Simulation summary

Q: What does r2SCAN meta-GGA give for Ba2Rh4Ge2AsP [Amm2, No. 38]?
A: The density of states within about 0.4 eV of the Fermi level is 0.443 states/eV per atom, the highest zone-centre vibration of the computed cell is 347.6 cm⁻¹ and the energy of mixing from BaRh2GeP and BaRh2GeAs in the I4mm structure is 1.580 meV/atom.

Task: estimate the r2SCAN meta-GGA result for Co3Al2Ga [P-3m1, No. 164].
Answer: density of states within about 0.4 eV of the Fermi level 0.500 states/eV per atom, shear modulus (Hill average) 123.9 GPa, Young's modulus (Hill average) 308.4 GPa, highest zone-centre vibration of the computed cell 369.9 cm⁻¹, energy of mixing from CoAl and CoGa in the Pm-3m structure -0.482 meV/atom and Poisson's ratio (Hill average) 0.244

Q: What does GGA-PBEsol give for ZrAgGa [Amm2, No. 38]?
A: The density of states within about 0.4 eV of the Fermi level is 0.619 states/eV per atom, the shear modulus (Hill average) is 60.90 GPa, the Young's modulus (Hill average) is 157.0 GPa, the highest zone-centre vibration of the computed cell is 221.8 cm⁻¹, the Drude plasma energy (mean over directions) is 4.145 eV and the resistivity times mean free path, ρλ (mean over directions) is 12.18 10⁻¹⁶ Ω m².

Task: estimate the HSE06 hybrid DFT result for HfZrMn2Fe2P4 [C222, No. 21].
Answer: density of states within about 0.4 eV of the Fermi level 0.288 states/eV per atom, shear modulus (Hill average) 144.5 GPa, Young's modulus (Hill average) 360.0 GPa, highest zone-centre vibration of the computed cell 486.6 cm⁻¹, energy of mixing from ZrMnFeP2 and HfMnFeP2 in the I-4m2 structure 0.542 meV/atom and Poisson's ratio (Hill average) 0.246

Q: What does DFT-LDA give for ScSbSe [P4/nmm, No. 129]?
A: The density of states within about 0.4 eV of the Fermi level is 0.416 states/eV per atom.

Q: What does r2SCAN meta-GGA give for Si6GeCSn4 [C2, No. 5] (ε_biax = +2.4% in the (001) plane, all other strains zero)?
A: The density of states within about 0.4 eV of the Fermi level is 0.111 states/eV per atom, the energy relative to the unstrained cell is 13.72 meV/atom and the mean in-plane stress, positive in tension is 3.832 GPa.

Q: What does HSE06 hybrid DFT give for Ta2WMoSe8 [P3m1]?
A: The density of states within about 0.4 eV of the Fermi level is 0.287 states/eV per atom.

Task: estimate the HSE06 hybrid DFT result for ordered Zr2.5Ti0.5Sn [I4/mmm, No. 139].
Answer: density of states within about 0.4 eV of the Fermi level 0.912 states/eV per atom

Q: What does DFT-LDA give for Fe4Pt4AlGa [P2/m]?
A: The density of states within about 0.4 eV of the Fermi level is 0.873 states/eV per atom, the spin polarisation near the Fermi level is -38.55 % and the largest spin moment on one atom is 2.494 μB.

Task: estimate the WC result for CoPt2 [C2/m, No. 12].
Answer: density of states within about 0.4 eV of the Fermi level 1.168 states/eV per atom, spin polarisation near the Fermi level -32.60 % and largest spin moment on one atom 1.927 μB

Q: What does GGA-PBEsol give for HfReSn2S8 [C2/m, No. 12]?
A: The density of states within about 0.4 eV of the Fermi level is 0.487 states/eV per atom, the shear modulus (Hill average) is 23.06 GPa, the Young's modulus (Hill average) is 56.86 GPa, the Poisson's ratio (Hill average) is 0.233, the longitudinal speed of sound in a polycrystal is 3.528 km/s and the transverse speed of sound in a polycrystal is 2.082 km/s.

Q: What does GGA-PBEsol give for Pb2HgSnS4 [Pmm2]?
A: The density of states within about 0.4 eV of the Fermi level is 0.163 states/eV per atom.